formula & space group & system & method & remark & energy of formation [eV] \\
\hline
Mo$_{9}$NiSi$_{6}$ & C2 & Si$_{\mathrm{Mo}}^{0}$ (15-fold site), relative to the pure elements, supercell of 32 atoms & r2SCAN+SOC & doubtful: it includes the strain energy of another functional's geometry & 1.7 \\
Ca$_{2}$PdH$_{4}$ & I4/mmm & Vac$_{\mathrm{Ca}}^{0}$, relative to the pure elements, supercell of 35 atoms & r2SCAN & - & 5.9 \\
PdPtSn & P31m & Pt$_{\mathrm{Sn}}^{0}$ (next to 6 Pd and 3 Pt), relative to the pure elements, supercell of 27 atoms & HSE06 & doubtful: it includes the strain energy of another functional's geometry & 2.5 \\
W$_{5}$Mo$_{7}$ & P2/m & Vac$_{\mathrm{Mo}}^{0}$ (site 2 of 4), 24-atom supercell, W-rich conditions & r2SCAN & - & 3.4 \\
ordered In$_{0.625}$Ga$_{0.375}$As$_{0.5}$Sb$_{0.5}$ & P1 & Vac$_{\mathrm{Sb}}^{0}$ (site 4 of 4), relative to the pure elements, supercell of 32 atoms & MS-PBEl & doubtful: it includes the strain energy of another functional's geometry & 1.8 \\
Mg14CrGa & P-6m2 & neutral H interstitial, 32-atom cell, from the pure elements & SCAN+rVV10 & doubtful: it includes the strain energy of another functional's geometry & 0.0 \\
TiPt$_{6}$Sn & P4/mmm & Ti$_{\mathrm{Sn}}^{0}$, relative to the pure elements, supercell of 32 atoms & PET-OMat-S (machine-learned potential) & - & -1.7 \\
Zr5C2N3 & I4/mmm & neutral N vacancy (site 1 of 2), 50-atom cell, from the pure elements & HSE06 & doubtful: it includes the strain energy of another functional's geometry & 3.3 \\
Mo$_{2}$IrRh$_{5}$ & Amm2 & Mo$_{\mathrm{Rh}}^{0}$ (site 2 of 3), relative to the pure elements, supercell of 32 atoms & r2SCAN+SOC & doubtful: it includes the strain energy of another functional's geometry & 0.1 \\
Sr$_{2}$Pt$_{3}$PdAl$_{4}$ & P-4m2 & Vac$_{\mathrm{Pt}}^{0}$ (4-fold site), relative to the pure elements, supercell of 30 atoms & PBEsol & - & 2.3 \\
CaAu$_{4}$Al$_{8}$Si & P4mm & Vac$_{\mathrm{Au}}^{0}$ (site 3 of 4), relative to the pure elements, supercell of 28 atoms & r2SCAN+rVV10 & - & 3.1 \\
ordered PtSSe$_{0.75}$Te$_{0.25}$ & Pm & Vac$_{\mathrm{S}}^{0}$ (site 3 of 4), relative to the pure elements, supercell of 24 atoms & vdW-DF2 & doubtful: it includes the strain energy of another functional's geometry & 1.1 \\